| compound | space group | system | method | surface energy [J/m2] |
|---|---|---|---|---|
| HfCu2BaSe4 | I222, #23 | (0 1 0) facet, t_film = 11.5 Å | DFT (r2SCAN) | 0.19 |